Calculated properties

PBEsol on r²SCAN geometries predicts that an extra Sn atom in organosilicate glass (SiCOH) with CH2 as a quarter of its bridges (charge 0, mean over cells) (remark: not checked against measurements; the glass is a bond-switching model) has a barrier to migrate 10 Å from its lowest site of 2.12 eV.
harmonic transition-state theory on RPBE//rev-vdW-DF2 gives the reaction HfBr* → Hf* + Br* on Si-terminated HfSi(210) (axes b < c < a) a log10 of the forward rate constant in s⁻¹ (200 °C) of 1.1, a log10 of the forward rate constant in s⁻¹ (300 °C) of 3.1, a log10 of the forward rate constant in s⁻¹ (400 °C) of 4.5 and a log10 of the backward rate constant in s⁻¹ (300 °C, per site at unit coverages) of 11.2.